Computed values

Compound	Space group	System	Theory	Remark	Result
Al2B3P5(010) slab	#8	5.1 Å film	GGA-PBEsol	-	ionization energy 5.09 eV
Ta3Nb	#225	-	r²SCAN	-	bulk modulus 195 GPa
LiC	#71	C-site P (P_{C}), 1 in 16	SCAN	-	net spin moment of the cell 0.985 μB; largest spin moment on one atom 0.135 μB
GeSiO4	#65	-	r²SCAN	-	bulk modulus 283 GPa
GaAlN2	#156	-	r²SCAN	-	calculated smallest direct gap 3.319 eV
NaCuCl2	#156	-	PET-OMAD-S+D3(BJ) (machine-learned potential)	-	volume 21.8 Å³ per atom
MgCdZnO3	#156	Mg-site Li (Li_{Mg}), 1 in 4	GGA-PBE	doubtful	net spin moment of the cell 0.376 μB; largest spin moment on one atom 0.072 μB
Ga2SeS	-	neutral Se on the S site (Se_{S}) in a sheet, 48-atom cell, from the pure elements	MACE-MPA-0 (machine-learned potential)	-	formation energy 0.08 eV